Calculated properties

compound; space group; system; functional; result
Al2Te5; I4/m; gap: HSE06, wavelength: 280, period: 100, width: 30, height: 150; r2SCAN+rVV10 with the gap of HSE06, with independent particles; "film's refractive index n at 280 nm 2.29; film's extinction coefficient k at 280 nm 1.86"
TlPb6NiSbSi6O21; R-3; -; hybrid DFT (HSE06); calculated least direct gap 3.63 eV